alpha-Al2O3 (R-3c), Ge on Al's site next to a vacancy of Al, charge -1, spin 1/2, about C1 symmetry, nucleus: Al with 6 O at 1.91 to 1.93 Å, part of the defect, 3.75 Å from the atom with the most spin | HSE06 (remark: the isotropic part lacks core polarization) | ²⁷Al Fermi contact coupling A_iso -0.34 MHz | axial part b of the aluminum-27 hyperfine interaction (A∥ = A_iso + 2b) 0.35 MHz
wurtzite AlN (P6_3mc, #186), N self-interstitial (N_{i}), charge 0, spin 1/2, about Cs symmetry, nucleus: Al with 4 N at 1.84 to 1.87 Å, 1.84 Å from the atom with the most spin | DD-PBE0 on HSE06 geometries (remark: the isotropic part lacks core polarization) | ²⁷Al Fermi contact coupling A_iso -21.8 MHz | axial part b of the aluminum-27 hyperfine interaction (A∥ = A_iso + 2b) -0.68 MHz